{"formula": "cyclo[C(CH₂CH₂)CH(O)CHCHCHCH]* + * → cyclo[C(CHCH₂)CH(O)CHCHCHCH]* + H* over Ru(101̄5)", "xc": "harmonic transition-state theory on RPBE//rev-vdW-DF2", "log10 of the forward rate coefficient in s⁻¹ at 200 °C": 8.5, "log10 of the forward rate coefficient in s⁻¹ at 300 °C": 9.3, "log10 of the forward rate coefficient in s⁻¹ at 400 °C": 9.9, "common logarithm of the rate constant of the back reaction in s⁻¹ per site, at 300 °C and unit coverages": 1.6}
{"formula": "scission of surface-bound CHC(O)O into surface-bound CO₂ and CH on Rh(211)", "xc": "harmonic transition-state theory on rev-vdW-DF2", "remark": "this method missed its lab check on barriers", "log10 of the forward rate coefficient in s⁻¹ at 200 °C": 6.4, "log10 of the forward rate coefficient in s⁻¹ at 300 °C": 7.6, "log10 of the forward rate coefficient in s⁻¹ at 400 °C": 8.4, "common logarithm of the rate constant of the back reaction in s⁻¹ per site, at 300 °C and unit coverages": 1.0}
{"formula": "elementary step AlCl₂* → AlCl* + Cl* at the Al/Ir-terminated (110) surface of IrAl", "xc": "harmonic transition-state theory on rev-vdW-DF2", "remark": "this method missed its lab check on barriers", "log10 of the forward rate coefficient in s⁻¹ at 200 °C": 9.7, "log10 of the forward rate coefficient in s⁻¹ at 300 °C": 10.2, "log10 of the forward rate coefficient in s⁻¹ at 400 °C": 10.5, "common logarithm of the rate constant of the back reaction in s⁻¹ per site, at 300 °C and unit coverages": 11.0}
{"formula": "*CH₃CCCCH₃ + *O → *CH₃CCCCH₂ + *OH on Mo(110)", "xc": "harmonic transition-state theory on RPBE//rev-vdW-DF2", "lg(kf/s⁻¹) at 200 °C, site-normalised, unit coverages": -2.9, "lg(kf/s⁻¹) at 300 °C, site-normalised, unit coverages": -0.2, "lg(kf/s⁻¹) at 400 °C, site-normalised, unit coverages": 1.7, "common logarithm of the rate constant of the back reaction in s⁻¹ per site, at 300 °C and unit coverages": 9.2}